DFT results

LAK run on O vacancy in an W(110)-electrode stack of amorphous HfO2 holding 6.2 more O per nm², N = 8.8×10¹³ cm⁻², 1.5 Å from the electrode's outermost plane at interface 1, site with 1 Hf and 2 W bonds (remark: one site in one model) finished: Bader charge transfer from defect to electrode, in electrons gained by the electrode = 0.99
hybrid DFT (HSE06) run on C substituting for O in a TiN(001)/monoclinic HfO2(010)/TiN(001) stack, N = 9.4×10¹³ cm⁻², 2.2 Å from the electrode's outermost plane at interface 1, site with 3 Hf and 1 Ti bonds (remark: one site in one model; includes another atom's leaving its site) finished: Bader charge transfer from defect to electrode, in electrons gained by the electrode = -0.78, Bader charge of the C atom = -1.85 e
LAK run on Ti on Zr's site in a stack of monoclinic ZrO2(010) between TiN(001) electrodes, 2.0 Å from the electrode's outer plane at interface 1, at a site bonded to 1 N + 6 O, 9.2×10¹³ per cm² (remark: one site in one model) finished: Bader charge transfer from defect to electrode, in electrons gained by the electrode = -0.27, Bader charge of the Ti atom = 2.15 e
DFT (r2SCAN) run on V_O in Ru(0001)/a-Al2O3/Ru(0001), N = 10.5×10¹³ cm⁻², 2.2 Å from the electrode's outermost plane at interface 2, site with 2 Al and 1 Ru bonds (remark: one site in one model) finished: Bader charge transfer from defect to electrode, in electrons gained by the electrode = 1.34, shortest cross-vacancy distance d_Al–Ru = 2.55 angstrom